Calculated properties

crystal	symmetry	case	theory	remark	result
initially bare anatase TiO2(101), after replacing 3.4 O per nm² by 2 Cl each	-	reaction O(surface) + 2 HCl(g) → 2 Cl(surface) + H2O(g), 1.16 nm² cell	RPBE//r²SCAN+rVV10	not checked against measurements	mean reaction energy (from zero up to this coverage) -0.18 eV; mean reaction energy (from 2.6 per nm² up to this coverage) 0.31 eV
monoclinic ZrO₂	P2₁/c	C interstitial, charge -1, spin 1/2, about C1 symmetry, nucleus: O with 1 C at 1.40 Å and 3 Zr at 2.12 to 2.34 Å, 1.4 Å from the atom with the most spin	PBEsol on HSE06 geometries	this charge is never the stable one	isotropic ¹⁷O hyperfine coupling a -6.70 MHz; axial ¹⁷O hyperfine coupling b (A∥ = a + 2b) -23.2 MHz; quadrupole coupling eQVzz/h of ¹⁷O -4.08 MHz; net spin on the atom (in its Voronoi cell) 0.138 electrons
isolated Cs atom on defective free-standing ML 1T-PtS₂ (one V_S, upper S sublayer)	-	-	HSE06+rVV10 on r²SCAN+rVV10 geometries	not checked against measurements	barrier to pass through the sheet from where it lands (from above) 6.69 eV; barrier to pass through the sheet from where it lands (from below) 6.46 eV
antipolar orthorhombic (Pbca) HfO2 with Ce on 18.8% of the cation sites	-	stress-free, one quasi-random Hf26Ce6O64 cell	HSE06 on r²SCAN+rVV10 geometries	not checked against measurements	energy relative to the polar Pca21 phase -0.2 meV per formula unit
Si	-	Zn–Fe defect pair (Zn_{Si}–Feᵢ), charge 0, spin 2, about Cs symmetry, nucleus: Fe with 1 Zn at 2.41 Å and 9 Si at 2.48 to 2.91 Å, part of the defect and with the most spin	HSE	transition-metal guests' couplings missed their lab check; the orbital term is left out, and may be large	principal ⁵⁷Fe hyperfine value (smallest in size) -6.58 MHz; principal ⁵⁷Fe hyperfine value (middle in size) -10.9 MHz; principal ⁵⁷Fe hyperfine value (largest in size) -17.9 MHz; core-polarization part of the isotropic ⁵⁷Fe hyperfine coupling -25.9 MHz
the reaction AlClI* → AlI* + Cl* on Al/Rh-terminated RhAl(110)	-	-	harmonic transition-state theory on r²SCAN+rVV10//rev-vdW-DF2	the same calculation in rev-vdW-DF2 missed its lab check on barriers; a lower path, on which other bonds change too, may exist	log10 of the backward rate constant in s⁻¹ (300 °C, per site at unit coverages) 8.4
gas-phase dissociative electron attachment e⁻ + BMe2(NEt2) → BMe(NEt2) + CH3⁻	-	-	PBE0-D3(BJ)//ωB97X-D3(BJ)	not checked against measurements	thermochemical threshold energy at 0 K 4.30 eV
InGaZnO₄ (amorphous)	-	In atom (bonded to 5 O; 3.99 Å from the defect) at an O vacancy (charge +2; the missing O was bonded to 2 In, 1 Ga and 1 Zn; nearest metals In at 2.3 Å, Zn at 2.4 Å, In at 2.5 Å, Ga at 2.8 Å and Zn at 3.3 Å)	r²SCAN	such values missed their lab check, which had only other elements; a learned potential made the glass	quadrupole coupling C_Q of ¹¹⁵In -164 MHz; field-gradient asymmetry η 0.89
initially bare Ge(100), with buckled dimers (p(2×2)), after adsorbing 4.7 Br per nm²	-	1.28 nm² cell	r²SCAN+rVV10	-	number of broken back bonds in the cell 0.0
amorphous InZnO_x (In/Zn = 1/2)	-	In atom (neighbours O at 2.05, 2.13, 2.15, 2.15 and 2.20 Å; nearest metal Zn at 2.93 Å; 3.23 Å from the defect) at an O vacancy holding two H (charge +1; as two H on metals; the missing O was bonded to 1 In and 3 Zn; nearest metals Zn at 1.7 Å, In at 1.9 Å, Zn at 2.2 Å, Zn at 2.7 Å and In at 3.2 Å)	LAK on r²SCAN geometries	a learned potential made the glass; this form is never the stable one in HSE06	net s spin on the atom (in its PAW sphere) -0.001 electrons; net p spin on the atom (in its PAW sphere) -0.001 electrons; net d spin on the atom (in its PAW sphere) 0.000 electrons
the gas-phase reaction MoCpEt(CO)3 + H2 → MoCpH(CO)3 + C2H6	-	-	PBE0-D3(BJ)	not checked against measurements	reaction enthalpy at 298 K -98.5 kJ/mol; reaction entropy at 298 K and 1 bar 51 J/(mol K)
Co substituting for Si at the coincidence interface of B20 CoSi(001) with two sheets of graphene	-	one antisite atom per 0.77 nm², matched at 4:15 surface cells, rotated by 15°, graphene strained by 0.8% and -3%	RPBE+D4	not checked against measurements; an idealized interface, with no sites tried inside the graphene; the interface was relaxed in a higher electronic state	segregation energy from a substitutional site in bulk CoSi (negative if bound) (most stable site) -0.50 eV
(-111) face of bare monoclinic HfO₂	-	ordered monolayer of the thiol C11H22S (R-SH → RS* + H*, R = undec-10-enyl, H* on a surface anion)	BEEF-vdW on rev-vdW-DF2 geometries	not checked against measurements; a small difference, which magnifies errors; at one density or more, protons moved, so the layer isn't quite the equation's product	reaction energy per added molecule (on going from 2.29 to 4.58 per nm², negative if favourable) -0.6 eV
adsorbate-free Cu (111) facet	-	F atom (bonded to 3 Cu of the surface) of adsorbed atomic F, adsorbate coverage of 1.14 per nm²	r²SCAN+rVV10	-	shortest bond length F-Cu (to the surface) 2.05 Å; longest bond length F-Cu (to the surface) 2.07 Å; height above the adsorbate-free surface's top heavy atom 1.4 Å
reaction Ru(dmpd)* + H* → Ru* + Hdmpd* on Ru(10-11)	-	Hdmpd: 2,4-dimethyl-1,3-pentadiene, dmpd: 2,4-dimethylpentadienyl	r²SCAN+rVV10//rev-vdW-DF2	the same calculation in rev-vdW-DF2 missed its lab check; close to its periodic image, so may depend on the cell's size; the saddle is only one stage's, and another may be higher; DFT didn't follow the whole path; an earlier saddle may be higher	activation barrier from the separately adsorbed reactants 1.52 eV
3-atom Ni nanocluster on the hydroxylated α-Al₂O₃(0001) surface carrying 15.3 bridging OH per nm²	-	without surface reaction	GGA-PBEsol	the same calculation in r2SCAN+rVV10 missed its lab check; the flat form isn't level	energy of the heaped or upright form less the flat-lying form -0.78 eV
[Ge(H₃SiO₄)(OH)₃](aq) + H₄SiO₄(aq) = [Ge(H₃SiO₄)₂(OH)₂](aq) + H₂O	-	ligand, in any protonation state: silicate	PBE0-D3(BJ)/SMD//B3LYP-D4 with 12 explicit outer waters	not checked against measurements, and ωB97M-V/SMD's mean absolute error on binding constants is 1.8 log units	log10 of the equilibrium constant at 25 °C -2.3
an isolated pair of neutral N and Lu atoms	-	lowest electronic state found, head-on collision, by centre-of-mass energy	scalar-relativistic r²SCAN	not checked against measurements	distance of closest approach (at 1000 eV) 0.4533 Å; distance of closest approach (at 3000 eV) 0.3052 Å
amorphous InZnO_x (In/Zn = 1/1)	-	In atom (bonded to 5 O at 2.05 to 2.25 Å), quenched sample no. 4, free of defects	r²SCAN	such values missed their lab check, which had only other elements; a learned potential made the glass	quadrupole coupling C_Q of ¹¹⁵In 138 MHz; field-gradient asymmetry η 0.63
the gas-phase ligand exchange TiI4 + Al(CH3)2Cl → TiClI3 + Al(CH3)2I	-	-	collision-limit rate theory on ωB97M-V//ωB97X-D3(BJ)	not checked against measurements; no saddle was found, and the real rate may be far lower	log10 of an upper bound on the reaction probability per collision (100 °C, high-pressure limit) -0.1; log10 of an upper bound on the reaction probability per collision (200 °C, high-pressure limit) -0.1; log10 of an upper bound on the reaction probability per collision (300 °C, high-pressure limit) -0.1; log10 of an upper bound on the reaction probability per collision (400 °C, high-pressure limit) -0.1
(0001)-oriented β-Si₃N₄ covered by NH₂ and NH species at respective areal densities of 6.0 and 6.0 per nm²	-	etch step (*N)2(*NH)SiF + H2O(g) → (*N)2SiF(OH)···*NH2 (H2O adding across the Si-N back bond (to *NH); biaxially strained by -2%), lateral cell size: 1.44 nm²	HSE06-D3(BJ)//r²SCAN+rVV10 with a CCSD(T) cluster correction	not checked against measurements	adsorption energy before reaction (negative if bound) -0.41 eV; reaction energy (from the separated reactants to the product) 0.74 eV
gas-phase reaction Ru(EtCp)(dmpd) + H2 → Ru(dmpd)H + EtCpH	-	dmpd: 2,4-dimethylpentadienyl	PBE0-D3(BJ)	-	magnitude of the transition state's imaginary frequency 926 cm-1; H-H distance in the transition state (breaking bond) 1.338 Å; Ru-C distance in the transition state (breaking bond) 2.415 Å; C-H distance in the transition state (forming bond) 1.616 Å; Ru-H distance in the transition state (forming bond) 1.619 Å
non-crystalline In–Ga–Zn oxide with [In]:[Ga]:[Zn] = 2:2:1	-	O atom (bonded to 2 In and 1 Ga; 3.80 Å from the defect) at interstitial H (charge -1; as a hydroxyl; nearest metals Zn at 2.3 Å, Ga at 2.4 Å, Ga at 2.4 Å, In at 2.8 Å and In at 2.9 Å)	r²SCAN	not checked against measurements; a learned potential made the glass; it may ionize in a larger cell; metals trap two of the electrons, and in HSE06 such forms are almost never as stable as charge +1; without the cell's charged background, about 0.2 eV higher per unit of positive charge; with the core hole its sign may differ	initial-state O 1s binding-energy shift (relative to its element's mean in the defect-free film) -0.25 eV; initial-state O 1s binding-energy shift (relative to the same atom without the defect) -0.01 eV
reaction Ir(EtCp)(cod)* → Ir(EtCp)* + cod* on Ir(111) precovered with 7.4 O per nm²	-	1.61 nm² cell, cod: 1,5-cyclooctadiene	r²SCAN+rVV10//rev-vdW-DF2	the same calculation in rev-vdW-DF2 missed its lab check on clean surfaces' barriers; DFT didn't follow the whole path; it binds differently on the clean surface; the clean surface's value is doubtful	energy of the transition state less that on the clean surface, both relative to the gas 0.34 eV